DFT results

With HSE06 ΔSCF on r2SCAN geometries, we obtain for a Ga atom (neighbours O at 1.85, 1.85, 1.86 and 1.92 Å; nearest metal Ga at 2.81 Å; 1.89 Å from the defect) at an O vacancy (charge +2; the missing O was bonded to 3 Ga; nearest metals Ga at 1.9 Å, Ga at 2.6 Å, Ga at 2.8 Å, Ga at 3.0 Å and Ga at 3.0 Å) in amorphous oxide of Ga and Zn in the atomic ratio 5:1 (remark: not checked against measurements; a learned potential made the glass; includes a lasting rearrangement of the glass; without the cell's charged background, about 0.2 eV higher per unit of positive charge) a gallium 2p core-level binding energy minus its mean value in the film without defects of 0.38 eV.
With r2SCAN ΔSCF, we obtain for a Ga atom (neighbours O at 1.81, 1.89, 2.10 and 2.14 Å; H at 1.60 Å; nearest metal Ga at 2.96 Å; 1.6 Å from the defect) at interstitial H (charge -1; as H on metal; nearest metals Ga at 1.6 Å, Zn at 1.8 Å, Ga at 2.9 Å, Ga at 3.2 Å and Zn at 3.2 Å) in amorphous Ga-Zn oxide (Ga:Zn = 2:1) (remark: not checked against measurements; a learned potential made the glass; usually not the lowest form at this charge; without the cell's charged background, about 0.2 eV higher per unit of positive charge) a gallium 2p core-level binding energy minus its mean value in the film without defects of -0.39 eV.